Calculations on Au$_{2}$HfMg in No. 123 with r2SCAN yield a V$_{zz}$(Hf) of 5.56 ×10²¹ V/m².